Task: estimate the PET-OMAD-S (machine-learned potential) result for MgTiIrIn [F-43m, No. 216].
Answer: E_f -0.38 eV atom⁻¹

Q: What does HSE06 give for BaRuCuGe2 [I-4m2, No. 119]?
A: The lowest zone-center optical phonon frequency (negative if imaginary) is 87.45 cm-1.

Q: What does HSE06 give for SrPdAg4 [F-43m] (remark: without LO-TO splitting)?
A: The maximum zone-center phonon frequency (no LO-TO splitting) is 220 cm-1.

Q: What does LAK give for NaSc2BiO6 [R3, No. 146] (P = 8 GPa)?
A: The calculated E_g^dir is 2.881 eV.

Q: What does rVV10 give for GeSc2Te4 [R-3m, No. 166] (+1.5% biaxial (0001) strain at constant perpendicular cell length)?
A: The lowest zone-center optical phonon frequency (negative if imaginary) is 35.92 cm-1.

Q: What does LAK give for InAl5As6 [P3m1, No. 156] (remark: doubtful: it includes the strain energy of another functional's geometry)?
A: The E_f is -0.53 eV atom⁻¹.

Q: What does PBEsol give for MgHf2C [R3m, No. 160]?
A: The intrinsic resistivity at 300 K is 27.4 μΩ-cm.

Task: estimate the PBEsol+D3 result for I3F [Cmc21, No. 36].
Answer: m_h* (harmonic average over directions) 1.314 m0

Q: What does HSE06 give for Ta4AuC2P [P-6m2]?
A: The calculated VBM–CBM gap is 0.00 eV.

Task: estimate the HSE06 result for Pd5InP [P4/mmm, No. 123].
Answer: electronic DOS in a window of about ±0.2 eV centered on the Fermi energy 0.146 states/eV per atom

Task: estimate the PBEsol result for DyWO4 [Cmmm, No. 65].
Answer: unit-cell parameter a 6.865 Å, lattice parameter b 6.954 Å, c-axis length 3.255 Å, calculated density 8.771 g/cc and average nearest-neighbour interatomic distance 1.995 Å

Q: What does r²SCAN give for Hf3Nb5Ru4 [I4/mmm, No. 139]?
A: The electronic DOS in a window of about ±0.4 eV centered on the Fermi energy is 0.709 states/eV per atom.

Task: estimate the HSE06 result for Ba2RuTlO6 [Fm-3m] (remark: not the ground state).
Answer: maximum local spin moment 1.844 μ_B

Task: estimate the BEEF-vdW result for V4I5Br3 [Cm] (remark: not the ground state).
Answer: volume per atom 33.0 A^3/atom

Q: What does r2SCAN+D3(BJ) give for LiAgSO4 [I-4, No. 82]?
A: The ε_s is 5.4.

Q: What does PBEsol give for Ga2AlPSb2 [P3m1, No. 156] (under biaxial strain of -1% in the (10-10) plane)?
A: The electronic DOS in a window of about ±0.2 eV centered on the Fermi energy is 0.045 states/eV per atom, the ΔE vs. the undeformed cell is 1.923 meV/atom and the mean in-plane normal stress in the tension-positive convention is -1.215 GPa.

Task: estimate the r2SCAN+D3(BJ)-ATM result for cubic ZnSe ([001] axis strained uniaxially by -3%).
Answer: ε_s 9.3
Experiment gives unstrained ZnSe (zincblende, F-43m) a static permittivity of 9.2.

Task: estimate the PET-OMAD-S (machine-learned potential) result for SnGe [Imm2].
Answer: E_f 0.03 eV atom⁻¹

Q: What does PBEsol+U give for Mg3Zn2O5 [C2/m]?
A: The calculated E_g^dir is 3.457 eV.

Task: estimate the rVV10 result for Mo2PtS6 [C2/m, No. 12].
Answer: Mo-site bond length averaged over the 6 nearest neighbours 2.477 Å

Task: estimate the PBEsol result for Y3Ag2In [P4/mmm] (remark: without LO-TO splitting).
Answer: maximum zone-center phonon frequency (no LO-TO splitting) 153 cm-1

Task: estimate the r2SCAN+SOC result for NbRu3 [P63/mmc, No. 194].
Answer: volume per atom 14.5 A^3/atom

Q: What does PBEsol give for MgRhCuZn [Pmmm, No. 47]?
A: The volume per atom is 13.5 A^3/atom.

Task: estimate the AM05 result for AgBC4P2N2 [Cmm2, No. 35] (remark: doubtful: it includes the strain energy of another functional's geometry).
Answer: mixing enthalpy with respect to P-43m AgBC4N4 and P-43m AgBC4P4 -31.62 meV/atom